First-principles data

When tetragonal Y$_2$Mg (space group P4/mmm) is calculated with r2SCAN, the Weiss temperature θ$_W$ is 49 K.